crystal; space group; system; theory; result
PbPtF6; R-3m; -; r²SCAN; calculated direct band gap 2.590 eV
MnCu5Sb; P4/mmm; -; PBEsol+DMFT; "max. long-lived d moment (PM state) 3.486 μB; maximum equal-time d-shell moment 3.615 μB"
V-Cu-In compound VCu6In; P4/mmm; in the VPd6In lattice; r²SCAN; "DOS near EF (about ±0.2 eV) 0.399 states/eV per atom; spin polarization near the Fermi level -14.33 %; maximum site-projected spin moment 2.268 μB"
Pb5Sn2Te7; Immm; Immm order with 43% unlike pairs; GFN1-xTB (tight binding); E − E(Immm order, 48% unlike pairs) 6.257 meV/atom
ScZrP2 (scandium zirconium phosphide); R-3m; -; GGA-PBEsol; atomic volume 18 Å³/atom
ErPSe4; I41/amd; -; GGA-PBEsol; magnetic moment per atom 0.5 Bohr magnetons per atom
Pb5Se3Te2; R-3m; -; r²SCAN; "density 8.048 g/cm^3; average nearest-neighbor distance ⟨dNN⟩ 3.132 angstrom; a 4.469 angstrom; lattice parameter c 54.68 angstrom; average distance from the Pb site to its 6 nearest neighbors 3.161 angstrom"
HfCs2F4I2; I4/mmm; -; GGA-PBEsol; E_f -2.8 eV per atom